Computed values

DFT-LDA run on rhombohedral CrBr3, atomically thin sheet, 2-layer-thick film finished: VBM depth below vacuum = 6.4 eV
PET-MAD-S 1.6 (machine-learned potential) run on orthorhombic ordered Ge0.5Si0.5O2(100) slab [Pmn2_1], d_slab = 5.6 Å finished: surface energy σ = 1.0 J/m^2
revPBE run on rhombohedral ordered Cd0.5Zn0.5Se(11-20) slab [R3m], d_slab = 6.1 Å finished: EA = 3.6 eV
vdW-DF-cx run on rhombohedral HfZrCN [R3m] finished: density of states within about 0.4 eV of the Fermi energy = 0.244 states/eV per atom